indium (R-3m, no. 166), In_i^0, cell size N_atoms = 27; vdW-DF-cx (remark: doubtful: the cell, or its vacuum, may be too small for this result); density of states within about 0.4 eV of the Fermi level 0.475 states/eV per atom
BaPd2NSb (P4mm, no. 99); PBEsol; density of states within about 0.4 eV of the Fermi level 0.579 states/eV per atom